{"compound": "NbPd4In", "space_group": "C2/m", "method": "r²SCAN", "remark": "metallic, and in good metals electrons carry most of the heat", "B/G ratio": 3.26, "longitudinal elastic wave velocity (vl) [km/s]": 4.73, "vt [km/s]": 2.21, "mean sound velocity vm [km/s]": 2.48, "Debye temperature TD [K]": 293, "lower limit of lattice thermal conductivity [W m-1 K-1]": 0.80}